Simulation summary

CdInAlO4 [Imma], +4.5% biaxial strain in the (001) plane by PBE → longest O bond length in the first coordination shell 2.277 angstrom, strain perpendicular to the (001) plane -5.301 %
HfTi$_3$O$_8$ [C222], -3% biaxial strain in the (100) plane by PBEsol → longest O bond length in the first coordination shell 2.078 angstrom, strain perpendicular to the (100) plane 3.439 %
Ta$_3$SbO$_{10}$ [Pm], +0.8% uniaxial strain along [100] by PBEsol → longest O bond length in the first coordination shell 2.037 angstrom
NaFeO2 [C2/m], +1.5% biaxial strain in the (001) plane by PBE → longest O bond length in the first coordination shell 2.124 angstrom, strain perpendicular to the (001) plane -0.800 %
LuGa2AlO6 [Cm], -3% biaxial strain in the (001) plane by PBE → longest O bond length in the first coordination shell 2.219 angstrom, strain perpendicular to the (001) plane 1.877 %
MoCr$_3$O$_8$ [Cmmm], at 6 GPa by PBE → longest O bond length in the first coordination shell 1.965 angstrom, relative change in volume ΔV/V$_0$ -2.607 %
IrMoO$_5$ [Pmma], +1.2% shear strain between [001] and [010] by r2SCAN → longest O bond length in the first coordination shell 2.336 angstrom
Ge3HfO8 [Immm], -0.75% uniaxial strain along [010] by PBEsol → longest O bond length in the first coordination shell 2.039 angstrom, average lateral strain 0.144 %
Ge$_2$N$_2$O [Cmc2$_1$], -2% biaxial strain in the (010) plane by PBE → longest O bond length in the first coordination shell 1.788 angstrom, strain perpendicular to the (010) plane 0.798 %
ScCu$_3$In$_2$O$_6$ [C2/m], -0.8% biaxial strain in the (001) plane by PBEsol → longest O bond length in the first coordination shell 1.823 angstrom, strain perpendicular to the (001) plane 0.529 %
GeSi$_3$O$_8$ [Immm], at 4 GPa by PBEsol → longest O bond length in the first coordination shell 1.870 angstrom, relative change in volume ΔV/V$_0$ -1.421 %
scandium tantalate [Pnc2] by PBEsol → longest O bond length in the first coordination shell 2.148 angstrom
HfVO$_4$ [P2$_1$/c], +1.6% uniaxial strain along [010] by PBEsol → longest O bond length in the first coordination shell 2.096 angstrom, average lateral strain -0.644 %
MgZn$_5$O$_6$ [Cm], +3.6% uniaxial strain along [001] by PBE → longest O bond length in the first coordination shell 2.026 angstrom, average lateral strain -1.279 %
Hf$_3$ZrO$_8$ [P1] by r2SCAN → longest O bond length in the first coordination shell 2.254 angstrom
manganese dioxide [Pnnm] by PBEsol → longest O bond length in the first coordination shell 1.877 angstrom
Mg$_2$TiSn$_3$O$_{10}$ [Cm], +0.75% biaxial strain in the (001) plane by LDA → longest O bond length in the first coordination shell 2.229 angstrom, strain perpendicular to the (001) plane -0.512 %
TiSi$_2$O$_6$ [C2], -1% biaxial strain in the (100) plane by PBEsol → longest O bond length in the first coordination shell 1.807 angstrom
BaCaZr$_2$O$_6$ [Imm2], -1.5% uniaxial strain along [100] by PBE → longest O bond length in the first coordination shell 2.151 angstrom, average lateral strain 0.403 %
CaVAsO$_6$ [Cm], -0.5% biaxial strain in the (001) plane by r2SCAN → longest O bond length in the first coordination shell 1.961 angstrom
EuSrO$_2$ [P2/m], +2.4% uniaxial strain along [001] by PBE → longest O bond length in the first coordination shell 2.618 angstrom, average lateral strain -0.544 %
Hf2SnSiO8 [Cmm2], -0.75% biaxial strain in the (010) plane by PBE → longest O bond length in the first coordination shell 2.110 angstrom, strain perpendicular to the (010) plane 0.334 %
MnTiO$_2$Br$_2$ [Pmm2], +1% biaxial strain in the (001) plane by rev-vdW-DF2 → longest O bond length in the first coordination shell 2.113 angstrom, strain perpendicular to the (001) plane -0.900 %
monoclinic lanthanum borate, +2% uniaxial strain along [001] by PBE → longest O bond length in the first coordination shell 1.385 angstrom, average lateral strain -0.454 %
rubidium hydroxide [P2$_1$/m], +1.6% biaxial strain in the (001) plane by PBE → longest O bond length in the first coordination shell 0.973 angstrom
TiGeSi$_2$O$_8$ [Immm], +2% biaxial strain in the (100) plane by r2SCAN → longest O bond length in the first coordination shell 2.008 angstrom, strain perpendicular to the (100) plane -1.146 %
Na$_4$B$_2$O$_5$ [C2/c], -1% biaxial strain in the (100) plane by PBE → longest O bond length in the first coordination shell 1.450 angstrom, strain perpendicular to the (100) plane 0.734 %
α-stannous pyrophosphate [P2$_1$/c], -1.5% biaxial strain in the (001) plane by PBEsol → longest O bond length in the first coordination shell 1.589 angstrom, strain perpendicular to the (001) plane 0.559 %
SiO2 [Ima2], -1% biaxial strain in the (001) plane by PBEsol → longest O bond length in the first coordination shell 1.624 angstrom, strain perpendicular to the (001) plane -0.143 %
Y$_3$TaO$_7$ [Cmcm], at 16 GPa by PBEsol → longest O bond length in the first coordination shell 2.277 angstrom, relative change in volume ΔV/V$_0$ -7.558 %
TiRuO$_4$ [P2$_1$/c], +3% biaxial strain in the (010) plane by PBE → longest O bond length in the first coordination shell 2.125 angstrom, strain perpendicular to the (010) plane -2.662 %
Hf$_2$ZrO$_6$ [Immm], at 3 GPa by r2SCAN → longest O bond length in the first coordination shell 2.194 angstrom, relative change in volume ΔV/V$_0$ -1.076 %